DFT results

PBE+D3(BJ) run on Hf2TiSe3Te3 in Cm finished: mean density of states in a window of roughly ±0.2 eV centred on EF = 0.282 states/eV per atom
DFT (PBEsol) run on orthorhombic CrB(001) slab, slab thickness = 7.2 Å (remark: doubtful) finished: mean density of states in a window of roughly ±0.2 eV centred on EF = 0.988 states/eV per atom
PW91 run on MnCoNi₂B₂ in Fmm2, orthorhombic finished: mean density of states in a window of roughly ±0.2 eV centred on EF = 0.825 states/eV per atom, DOS spin polarization near EF = -0.35 %, maximum atom-resolved spin moment = 2.004 μ_B
DFT (PBE) run on TaWGe₂Si₂(100) slab in C2/m, monoclinic, slab thickness = 8.2 Å finished: mean density of states in a window of roughly ±0.2 eV centred on EF = 0.685 states/eV per atom
DFT (PBE) run on TiNbO₄(100) slab in I4̄m2, tetragonal, slab thickness = 5.9 Å finished: mean density of states in a window of roughly ±0.2 eV centred on EF = 0.377 states/eV per atom, maximum atom-resolved spin moment = 0.000 μ_B
DFT (PBEsol) run on Mg₂Zn, (001)-cut slab, thickness t ≈ 14 Å finished: mean density of states in a window of roughly ±0.2 eV centred on EF = 0.362 states/eV per atom
r2SCAN meta-GGA run on NiSi, (001) film, about 9 Å thick, with Ir for the outermost Ni finished: mean density of states in a window of roughly ±0.2 eV centred on EF = 0.407 states/eV per atom
DFT (PBEsol) run on Hf₂TiC₃(001) slab in Immm, orthorhombic, slab thickness = 4.8 Å finished: mean density of states in a window of roughly ±0.2 eV centred on EF = 0.449 states/eV per atom
WC run on WC-type TaN(112̄0) slab, slab thickness = 7.3 Å finished: mean density of states in a window of roughly ±0.2 eV centred on EF = 0.525 states/eV per atom
DFT (PBEsol) run on C54-TiSi₂(010) slab, slab thickness = 10.3 Å finished: mean density of states in a window of roughly ±0.2 eV centred on EF = 0.547 states/eV per atom
r2SCAN meta-GGA run on Au in Im-3m, (110) surface, 9.2 Å film finished: mean density of states in a window of roughly ±0.2 eV centred on EF = 0.290 states/eV per atom
PW91 run on B2 HfCo finished: mean density of states in a window of roughly ±0.2 eV centred on EF = 0.889 states/eV per atom, average Fermi velocity = 3.715 10⁵ m/s, maximum atom-resolved spin moment = 0.870 μ_B
DFT-LDA run on B27 TiSi(100) slab, slab thickness = 16.3 Å finished: mean density of states in a window of roughly ±0.2 eV centred on EF = 0.543 states/eV per atom
PW91 run on Mo₃Sn in P6₃/mmc, hexagonal finished: mean density of states in a window of roughly ±0.2 eV centred on EF = 0.644 states/eV per atom
DFT (PBEsol) run on L12 Fe3Ni in Pm-3m, (111) surface, 4.0 Å film finished: mean density of states in a window of roughly ±0.2 eV centred on EF = 1.104 states/eV per atom
DFT (PBE) run on ScAuGa in P63mc, (11-20) surface, 8.9 Å film finished: mean density of states in a window of roughly ±0.2 eV centred on EF = 0.725 states/eV per atom
DFT (PBE) run on ScNbSi₂(010) slab in Pmc2₁, orthorhombic, slab thickness = 10.4 Å finished: mean density of states in a window of roughly ±0.2 eV centred on EF = 0.711 states/eV per atom
PBE+D3 run on AgCuAl₂(110) slab in P4mm, tetragonal, slab thickness = 5.9 Å finished: mean density of states in a window of roughly ±0.2 eV centred on EF = 0.364 states/eV per atom
r2SCAN meta-GGA run on Ta₃GeSi₅(001) slab in C2, monoclinic, slab thickness = 13.3 Å finished: mean density of states in a window of roughly ±0.2 eV centred on EF = 0.593 states/eV per atom
vdW-DF-cx run on TaWS₄ in Cm, monoclinic, ultrathin sheet, 1 monolayer finished: mean density of states in a window of roughly ±0.2 eV centred on EF = 0.409 states/eV per atom
DFT (PBE) run on Cu, (0001)-cut slab, ≈8 Å thick, Cu → Ru substitution at the outermost Cu sites finished: mean density of states in a window of roughly ±0.2 eV centred on EF = 1.394 states/eV per atom
DFT (PBE) run on NbRu₂Al(110) slab in P4/mmm, tetragonal, slab thickness = 4.4 Å finished: mean density of states in a window of roughly ±0.2 eV centred on EF = 0.991 states/eV per atom
DFT (PBE) run on Pt₂GeSi, (100)-cut slab, film thickness ca. 8 Å, Miller indices {110} referred to the underlying tetragonal lattice finished: mean density of states in a window of roughly ±0.2 eV centred on EF = 0.287 states/eV per atom
DFT (PBE) run on orthorhombic Ag₃Sn(100) slab, slab thickness = 7.3 Å finished: mean density of states in a window of roughly ±0.2 eV centred on EF = 0.323 states/eV per atom
DFT (PBEsol) run on CsAgF₃(100) slab in I4/mcm, tetragonal, slab thickness = 9.5 Å finished: mean density of states in a window of roughly ±0.2 eV centred on EF = 0.231 states/eV per atom
WC run on SbGaSe2Te in R3m, sheet, 2 layers (remark: doubtful) finished: mean density of states in a window of roughly ±0.2 eV centred on EF = 0.165 states/eV per atom
RPBE run on WP, (100) film, about 8 Å thick finished: mean density of states in a window of roughly ±0.2 eV centred on EF = 0.536 states/eV per atom
DFT (PBEsol) run on Ni3In2Sb2 in C2/m, (001) surface, 5.0 Å film finished: mean density of states in a window of roughly ±0.2 eV centred on EF = 0.633 states/eV per atom
DFT (PBE) run on AlMo in Cmmm, (010) surface, 8.7 Å film (remark: doubtful) finished: mean density of states in a window of roughly ±0.2 eV centred on EF = 0.945 states/eV per atom
DFT (PBE) run on AgCu2Sn in Pmn21, (100) surface, 4.4 Å film (remark: doubtful) finished: mean density of states in a window of roughly ±0.2 eV centred on EF = 0.391 states/eV per atom
vdW-DF2 run on TiSSe in P6₃mc, hexagonal, ultrathin sheet, 3-layer (remark: doubtful: the k-mesh, or the interpolation on it, may be too coarse) finished: mean density of states in a window of roughly ±0.2 eV centred on EF = 0.232 states/eV per atom
DFT (PBEsol) run on PtPdSi₂(100) slab in Pmn2₁, orthorhombic, slab thickness = 3.6 Å finished: mean density of states in a window of roughly ±0.2 eV centred on EF = 0.650 states/eV per atom